Computed values

crystal	symmetry	system	functional	result
Pb2Sn2SSe3	Pmm2	-	r²SCAN	cell length a 4.253 Å; lattice parameter b 6.083 Å; c 8.653 Å; ρ 6.830 g/cm3; average distance from each atom to its closest neighbor 2.912 Å; smallest first-neighbour distance of selenium 2.924 Å
cubic YMgZnAl	F4̄3m	at 1.5 GPa	GGA-PBEsol	cell length a 6.776 Å; ρ 4.388 g/cm3; average distance from each atom to its closest neighbor 2.934 Å; average of the 8 shortest interatomic distances from the Y site 2.934 Å
orthorhombic Sc₃SiSe₂	Immm	-	r²SCAN	cell length a 3.859 Å; lattice parameter b 5.446 Å; c 11.71 Å; ρ 4.332 g/cm3; average distance from each atom to its closest neighbor 2.691 Å; Se–neighbour distance averaged over the 6 closest atoms 2.768 Å
monoclinic Y₂Fe₂CSi₂	C2/m	at 1.5 GPa	r²SCAN	cell length a 10.49 Å; lattice parameter b 3.903 Å; c 6.708 Å; ρ 5.608 g/cm3; average distance from each atom to its closest neighbor 2.135 Å; smallest first-neighbour distance of yttrium 2.556 Å
tetragonal ordered Ge₀.₂₅Si₀.₇₅	P4̄m2	(001) biaxial strain, ε = -0.75%	r²SCAN	cell length a 3.855 Å; c 5.515 Å; ρ 3.179 g/cm3; average distance from each atom to its closest neighbor 2.362 Å; smallest first-neighbour distance of silicon 2.354 Å; longest center-to-vertex distance in the Si coordination polyhedron 2.386 Å
orthorhombic LaIn	Imma	-	r²SCAN	cell length a 4.312 Å; lattice parameter b 5.121 Å; c 10.99 Å; ρ 6.941 g/cm3; average distance from each atom to its closest neighbor 3.168 Å
GaAl3As2PSb	Pm	-	r²SCAN	cell length a 7.043 Å; lattice parameter b 4.067 Å; c 7.050 Å; ρ 3.953 g/cm3; average distance from each atom to its closest neighbor 2.450 Å; angle β between the conventional lattice vectors a and c 109.5 degrees
monoclinic ordered Ga₁.₅Al₀.₅NP	Cm	-	r²SCAN	cell length a 12.85 Å; lattice parameter b 3.504 Å; c 6.077 Å; ρ 4.446 g/cm3; average distance from each atom to its closest neighbor 2.060 Å; angle β between the conventional lattice vectors a and c 117.1 degrees